Computed values

At the PBEsol level, LiCuGa2S4 (Ama2) shows a formation energy of -0.77 eV atom⁻¹.
According to HSEsol, FeO (I-4m2) has a magnetization M of 0.00 μ_B/atom.
According to PBEsol, Fe2PtPdNi4 (Pmmm) (+2% biaxial strain in the (001) plane) has a longest Fe–X distance (X = first-shell neighbor) of 2.610 angstrom and a strain along the (001) plane normal of -2.290 %.
At the LDA level, RuIrGa2 (P4/mmm) shows a Fermi-level density of states of 0.361 states/eV per atom and an average Fermi velocity of 6.291 10⁵ m/s.
At the PBEsol level, Mn3Fe3Ga2 (Amm2) (biaxially strained by -1.5% in the (010) plane) shows an atomic volume of 11.5 Å³ per atom.
According to HSE06, CsBa2AsBr2 (P-6m2) (biaxially strained by +0.75% in the (0001) plane) has a computed direct gap Eg,dir of 1.526 eV.
At the HSE06@PBE level, Ga4Br7 (R-3m) shows a computed direct gap Eg,dir of 2.913 eV.
According to PBEsol, ZrTaC2 (R-3m) has a density of states within about 0.2 eV of the Fermi energy of 0.285 states/eV per atom and an average Fermi velocity of 7.193 10⁵ m/s.
According to r²SCAN+rVV10, AlB3N3As (Pmm2) has a computed band gap Eg of 0.00 eV.
According to PBE, TaSiC2 (P6_3mc) has an atomic volume of 12.5 Å³ per atom.
According to PBEsol, LiAlTaP3 (Ama2) (+3% shear strain between [001] and [010]) has a density of states within about 0.4 eV of the Fermi energy of 0.295 states/eV per atom, an elastic strain energy of 0.625 meV per atom and a τ of 0.332 GPa.
According to PBEsol, Pb3ZrTi2O9 (Pm) (biaxially strained by +2.4% in the (001) plane) has a lattice parameter along the a axis of 5.921 angstrom, a b-axis length of 4.062 angstrom, a lattice parameter c of 8.801 angstrom, a theoretical density of 7.768 g/cm³, a mean nearest-neighbour distance of 2.019 angstrom and a shortest O–X distance (X in the first shell) of 1.756 angstrom.
At the RPBE level, Au2S3 (Fdd2) shows an atomic volume of 22.6 Å³ per atom.
According to GFN1-xTB (tight binding), an isolated sheet of WS2 (uniaxial strain εyy = +0.5%, y in-plane and ⊥ shortest lattice vector) has a minimum optical phonon frequency ω_min at the Γ point (imaginary modes negative) of 306.9 1/cm.
According to PET-MAD-S 1.6+D3(BJ) (machine-learned potential), an isolated sheet of Sb2SSeI2 (-3% in-plane biaxial strain) has an elastic strain energy of 5.540 meV per atom and an average in-plane stress (tensile positive) of -1.038 N/m.
According to HSE06@PBE, an isolated sheet of MoSe2 has an electron affinity χ of 3.48 eV.